Computed values

Al2Te3 [I41md] | PBEsol | heat of formation: -0.36 eV/atom; vs measured: Al2Te3 (phase not stated): formation enthalpy = -78 kcal/mol, or -0.676 eV/atom (298 K, combustion microbomb calorimetry)
tetragonal ordered Sc0.5In0.5N [P-4m2], 1 + 1 superlattice | r2SCAN | Debye temperature from elastic constants: 411.3 K
rhombohedral TaZrC2 [R-3m], 1 + 1 superlattice | AM05 | calculated Eg: 0.00 eV
monoclinic Co2Ir4MoTa [Pm], 1 + 1 superlattice | r2SCAN | density: 17.54 g/cm3 | mean nearest-neighbour distance: 2.613 Å | unit-cell edge length a: 5.396 Å | b: 4.335 Å | unit cell dimension c: 5.424 Å | lattice angle β of the conventional cell: 119.8 degrees
orthorhombic ZnMgSrBaN [Pmm2], 2 + 2 superlattice | HSE06 | cell volume per atom: 26.0 Å³/atom
hexagonal ZrHfCSe [P-6m2] | r2SCAN | density: 9.256 g/cm3 | mean nearest-neighbour distance: 2.431 Å | unit-cell edge length a: 3.457 Å | unit cell dimension c: 12.50 Å | mean separation ⟨d⟩ between selenium and its 6 closest neighbors: 2.781 Å
trigonal GaInY2C2O2 [P3m1], 2 + 2 superlattice | SCAN (remark: doubtful: it includes the strain energy of another functional's geometry) | heat of formation: -1.44 eV/atom
Hf6Ge2N [P-31m] | HSE06 | cell volume per atom: 19.7 Å³/atom